Calculations on a neutral As vacancy in Ga6P5As (P3m1) (48-atom cell) with DFT (PBEsol) yield an average outward breathing displacement of the defect's nearest neighbours of -0.219 Å and a largest host-atom relaxation distance of 0.242 Å.

With DFT (PBEsol), we obtain for neutral Ta_Cr in CrMo2TaN4 (P3m1) (supercell of 32 atoms) (remark: doubtful) an average outward breathing displacement of the defect's nearest neighbours of 0.053 Å and a largest host-atom relaxation distance of 0.103 Å.

Calculations on neutral Va_Zn in ZnMg2O3 (P-3m1) (supercell of 24 atoms) with DFT (PBE) yield an average outward breathing displacement of the defect's nearest neighbours of 0.088 Å and a largest host-atom relaxation distance of 0.094 Å.

Calculations on neutral As_P in Ga3PAsSb (P3m1) (supercell of 24 atoms) with DFT-LDA yield an average outward breathing displacement of the defect's nearest neighbours of 0.058 Å and a largest host-atom relaxation distance of 0.062 Å.